Calculated properties

1. Ba₆AuN₃ (#11), 197Au Mössbauer resonance: r2SCAN+rVV10 quadrupole splitting (Au) 1.69 mm/s, field gradient Vzz (Au) 15.8 ×10²¹ V/m², field gradient's asymmetry (Au) 0.21
2. R3̄m CuRhO₂(101̄4)/F4̄3m CdTe(110) interface: r2SCAN+rVV10 work of separation 0.99 J/m², interface dipole 0.39 eV
3. V₂RuGa (#71): r2SCAN+SOC orbital moments (spins along a, Ru) 0.020 μB, orbital moments (spins along b, V) -0.018 μB, orbital moments (spins along b, Ru) 0.017 μB
4. Ti2Pt2Ag (P4/mbm): r²SCAN field gradient Vzz (Pt) -4.33 ×10²¹ V/m², field gradient's asymmetry (Pt) 0.21
5. vanadium(III) oxyfluoride (VOF) (#62): r2SCAN+U spin wave stiffness 11 meV Å², exchange stiffness 0.28 pJ/m
6. Ag5AuF4 (Cm): r²SCAN field gradient Vzz (Au) 19.2 ×10²¹ V/m², field gradient's asymmetry (Au) 0.37, quadrupole coupling size (Au) 255 MHz, highest NQR line (Au) 130 MHz
7. Sr₄Pt₂Cu (#166): r²SCAN field gradient Vzz (Pt) -1.87 ×10²¹ V/m², field gradient's asymmetry (Pt) 0.00
8. V₂WMn (#123): r2SCAN+SOC orbital moments (spins along c, Mn) 0.017 μB, orbital moments (spins along a, Mn) 0.019 μB
9. ReO3-type uranium(VI) oxide, Ce substitutional on U, in equilibrium with the host's decomposition products: r2SCAN with HSE06 band edges (remark: The perfect crystal gains by a distortion that a defect or a carrier set off in another calculation, so it is probably unstable at 0 K, and these numbers are for the undistorted form) formation energy with Fermi level in mid gap 1.64 eV
10. I4̄2d MgGeP₂(101)/I4̄2d CuGaSe₂(101), lattice match 2: r2SCAN+rVV10 with HSE06 band edges (remark: this method missed its lab check) valence offset (film less substrate) -0.28 eV
11. zirconium trisulfide (ZrS₃) (#63): r2SCAN+SOC (remark: The undoped crystal's own electrons and holes change the coefficient by 10 μV/K or more up to 10¹⁸ per cm³ at 900 K, and the second set's often at heavier doping and lower temperature too. Those values hang on the gap, and on giving electrons and holes the same relaxation time. r2SCAN usually makes a gap too narrow. HSE06 gives these bands a gap of 1.82 eV) undoped Seebeck coefficient (600 K) -505 μV/K
12. Na₂NiRhF₈ (#65): r2SCAN+U shifted to the HSE06 gap theoretical onset above band gap 0.03 eV
13. Ni₃Pt (#194): r2SCAN+SOC magnetic anisotropy constant 4.66 MJ/m³, magnetic anisotropy energy 0.46 meV per magnetic atom, magnetic anisotropy field 17 T, magnetic hardness parameter 3.43, bound on the energy product 99 kJ/m³
14. TiVPt2 (P4/mmm): r²SCAN states at Fermi level with spin-orbit coupling 0.60 per eV per atom
15. BaMnGa₂Ge (#123): r²SCAN fastest magnon speed 130 km/s
16. SbB₃O₆ (#5), at 600 kelvin: r²SCAN lattice thermal conductivity within one 100 nm grain (a) 5.2 W/(m K), lattice thermal conductivity within one 100 nm grain (b) 2.3 W/(m K), lattice thermal conductivity within one 100 nm grain (c) 2.4 W/(m K)
17. CrNi₅Ir₂ (#55): r²SCAN field gradient Vzz (Ir) -5.13 ×10²¹ V/m², field gradient's asymmetry (Ir) 0.88
18. In₂AsP (#122), P antisite on the In site: HSE transition level above valence band (+2/+1) 0.74 eV, transition level below conduction band (+2/+1) 0.17 eV, transition level above valence band (+1/0) 0.84 eV, transition level below conduction band (+1/0) 0.06 eV
19. monoclinic silicon arsenide (#12), Ge substitutional on As, 4i site at (0.33, 0, 0.33): DD-RSH-CAM transition level above valence band (0/-1) 0.32 eV, transition level below conduction band (0/-1) 1.26 eV
20. Zr₆IrPd₅ (#71): r²SCAN field gradient Vzz (Ir) 3.35 ×10²¹ V/m², field gradient's asymmetry (Ir) 0.31, quadrupole coupling size (Ir) 66.0 MHz, highest NQR line (Ir) 33.5 MHz
21. Ba2IrNSe (P4/mmm): r2SCAN+rVV10 quadrupole coupling size (Ir) 1207 MHz, highest NQR line (Ir) 604 MHz
22. lead(II) oxide (PbO) (#62): r2SCAN+SOC undoped Seebeck coefficient (a, 900 K) -492 μV/K, undoped Seebeck coefficient (b, 900 K) -984 μV/K, undoped Seebeck coefficient (c, 900 K) -985 μV/K
23. PaSe₄Br₆ (#2): r2SCAN+rVV10 shifted to the HSE06 gap refractive index at 589 nm (at 43° from c) 1.93, refractive index at 589 nm (at 32° from b) 2.65, refractive index at 589 nm (at 39° from a) 2.68
24. CaTiVIr₂ (#119), 193Ir Mössbauer resonance: r²SCAN quadrupole splitting (Ir) -4.36 mm/s, field gradient Vzz (Ir) -28.0 ×10²¹ V/m², field gradient's asymmetry (Ir) 0.24
25. Ca₂MgMoN₄ (#31): r²SCAN electron polaron mass 3.5 m_e
26. Ca₂IrCuN (#123): r²SCAN quadrupole coupling size (Ir) 1070 MHz, highest NQR line (Ir) 535 MHz
27. CaCo₂GeAs (#107): r2SCAN+SOC orbital moments (spins along [1 −1 0], Co) 0.050 μB, orbital moments (spins along [110], Co) 0.035 μB
28. Sn3As2Te2S4 (R-3m), holes: HSE06+SOC highest power factor over relaxation time (300 K) 12 ×10¹⁰ W/(m K² s), highest power factor over relaxation time (600 K) 32 ×10¹⁰ W/(m K² s), highest power factor over relaxation time (900 K) 49 ×10¹⁰ W/(m K² s)
29. AsSeI (#14): HSE06+SOC undoped Seebeck coefficient (900 K) -468 μV/K
30. MgHgSe₂ (#8): r2SCAN+rVV10 rms displacement along one axis at 298 K (Mg) 0.128 Å, rms displacement along one axis at 298 K (Hg) 0.159 Å, rms displacement along one axis at 298 K (Se) 0.116 Å
31. Ca₂IrCu₂ (#15), 193Ir Mössbauer resonance: r²SCAN quadrupole splitting (Ir) -2.27 mm/s, field gradient Vzz (Ir) -14.7 ×10²¹ V/m², field gradient's asymmetry (Ir) 0.07
32. VNi4Pt4 (I4/mmm): r2SCAN+SOC magnetic anisotropy constant -0.86 MJ/m³, magnetic anisotropy energy -0.13 meV per magnetic atom